{"compound": "Ni3Mn (0001) surface", "space_group": "P63/mmc, hexagonal", "system": "4.0 Å thick", "method": "DFT (PBEsol)", "remark": "doubtful", "DOS within ~0.2 eV of EF [states/eV per atom]": 1.223, "degree of spin polarisation around EF [%]": -44.63}